Formula  Space group  Case  Functional  Remark  Result  measured
TiSi2O6  C2  +1.8% shear, axes [001] and [010]  PBEsol  -  hole conductivity effective mass (directional harmonic mean) 2.657 m_0; strain energy 0.315 meV atom⁻¹; tangential stress 0.376 GPa  -
Se  C222_1  uniaxially strained by -3% along [010], zero transverse strain  rev-vdW-DF2  -  hole conductivity effective mass (directional harmonic mean) 0.715 m_0; strain energy 2.404 meV atom⁻¹; σ (uniaxial, tension positive) -0.848 GPa  unstrained Se (trigonal, P3121): hole mass 1.4 m_e (density-of-states)
C4H9NO3  P2_12_12_1  -  rVV10  doubtful  hole conductivity effective mass (directional harmonic mean) 2.658 m_0  -
C10H8Cl2CuI2N2  P-1  -  rVV10  -  hole conductivity effective mass (directional harmonic mean) 1.879 m_0; maximum local spin moment 0.530 Bohr magnetons  -
NaNbO3  Pm-3m  -  PBEsol+U  doubtful  hole conductivity effective mass (directional harmonic mean) 1.591 m_0  -
C2H8N6NiS2  P21/c  at 1 GPa  optB88-vdW  doubtful  hole conductivity effective mass (directional harmonic mean) 4.463 m_0  -
La2ScLuO6  Pm  constrained to the La2YLuO6 lattice  PBEsol  doubtful  hole conductivity effective mass (directional harmonic mean) 3.156 m_0  -
Ag2MgSiS4  Pmn2_1  constrained to the Ag2CdSiS4 lattice  PBEsol  -  hole conductivity effective mass (directional harmonic mean) 1.004 m_0  -
RTP (RbTiPO5)  -  -  HSE06  doubtful  hole conductivity effective mass (directional harmonic mean) 1.958 m_0  -
SnCl3Br  Pmn2_1  at 1 gigapascals  r2SCAN  -  hole conductivity effective mass (directional harmonic mean) 1.911 m_0  -
CaPbTl2Se2Br2  R3m  -  optB88-vdW  -  hole conductivity effective mass (directional harmonic mean) 0.383 m_0  -
BaYLiSe3  P2_1/m  -  LAK  doubtful  hole conductivity effective mass (directional harmonic mean) 0.899 m_0  -